{"compound": "cinnabar CdTe", "space_group": "P3₁21, #152", "system": "(101̄0)-oriented surface, film thickness 9.1 Å", "method": "PBE+D3", "remark": "doubtful: it includes the strain energy of another functional's geometry", "surface energy per unit area [J/m2]": 0.68}
{"compound": "Th2S3-type Ti₂O₃", "space_group": "Pnma, #62", "system": "(100)-oriented surface, film thickness 7.9 Å", "method": "PBE", "surface energy per unit area [J/m2]": 0.70}
{"compound": "NbTi", "space_group": "Cmmm, #65", "system": "(100)-oriented surface, film thickness 4.8 Å", "method": "PBEsol", "surface energy per unit area [J/m2]": 2.10}
{"compound": "B2 W₀.₅Mo₀.₅", "system": "(110)-oriented surface, film thickness 8.9 Å", "method": "PBEsol", "surface energy per unit area [J/m2]": 3.36}
{"compound": "WC-type NbN", "space_group": "P6̄m2, #187", "system": "(112̄0)-oriented surface, film thickness 5.8 Å", "method": "MACE-MPA-0 (machine-learned potential)", "surface energy per unit area [J/m2]": 2.38}
{"compound": "WMo₂Ge₄Si₂", "space_group": "C2/m, #12", "system": "(001)-oriented surface, film thickness 12.5 Å", "method": "PBE", "remark": "doubtful: it includes the strain energy of another functional's geometry", "surface energy per unit area [J/m2]": 1.35}
{"compound": "LiInO₂", "space_group": "R3̄m, #166", "system": "(112̄0)-oriented surface, film thickness 6.4 Å", "method": "MACE-MPA-0 (machine-learned potential)", "surface energy per unit area [J/m2]": 1.32}
{"compound": "ordered W₀.₂₅Mo₀.₇₅C", "space_group": "Imm2, #44", "system": "(100)-oriented surface, film thickness 7.2 Å", "method": "MACE-MPA-0 (machine-learned potential)", "surface energy per unit area [J/m2]": 3.42}